RhPtInSb (rhodium platinum indium antimonide) (space group Pmc2₁) by a learned potential, on a structure that the potential relaxed and DFT didn't → volume after relaxation with a machine-learning interatomic potential instead of DFT 19.16 A^3/atom, E_f (MLIP energy and geometry, not DFT-relaxed) -0.513 eV/atom, MLIP energy above competing phases (MLIP-relaxed structure, no DFT relaxation) 39 meV/atom
Ca₃Co₂LaN₄Ni₂ (space group Cmm2), (021) face by r2SCAN → surface formation energy 1.28 J/m^2
LiFeCr₄S₈ (lithium iron chromium sulfide) (space group P-1), (001) face by r2SCAN → E_vac − E_VBM 4.54 eV
strontium peroxide (space group I4/mmm) by HSE06 → calculated Eg (direct) 4.68 eV, calculated E_gap with SO coupling 4.66 eV